Calculated properties

Sc substituting for Mg adjacent to Ga substituting for Mg in MgO (charge +1, spin 1/2, about C2v symmetry, nucleus: Mg with 6 O at 2.02 to 2.15 Å, 4.38 Å from the atom with the most spin, mean of 2 alike) was studied in DFT-HSE06 (remark: this charge is never the stable one), where its ²⁵Mg nuclear quadrupole coupling constant equals -5.63 MHz, its EFG asymmetry (V$_{xx}$ − V$_{yy}$)/V$_{zz}$ equals 0.22, its spin-up minus spin-down electron count in the atom's Voronoi cell equals 0.009 electrons, its s-projected spin magnetization within the atom's PAW sphere equals 0.003 electrons, its spin-up minus spin-down p occupation in the atom's PAW sphere equals 0.002 electrons and its d contribution to the site's PAW-sphere spin magnetisation equals 0.001 electrons.